{"formula": "orthorhombic La₁₂Ag₅In", "sg": "Immm, orthorhombic", "xc": "r²SCAN", "magnetization [T]": 0.025, "spin polarization P at the Fermi energy [%]": 0.0}
{"formula": "tetragonal BaAu₂GaGe", "sg": "P4/nmm, tetragonal", "xc": "r²SCAN", "heat of formation [eV atom⁻¹]": -0.6}
{"formula": "cubic Sr₂Pd₆Ge", "sg": "Fm-3m, cubic", "xc": "r²SCAN", "heat of formation [eV atom⁻¹]": -0.6}
{"formula": "tetragonal Ba₂PdGa₄Ge₃", "sg": "P-4m2, tetragonal", "xc": "r²SCAN", "average partial charge on barium by Bader partitioning [e]": 1.25, "average partial charge on palladium by Bader partitioning [e]": -0.81, "average partial charge on gallium by Bader partitioning [e]": 0.06, "average partial charge on germanium by Bader partitioning [e]": -0.64}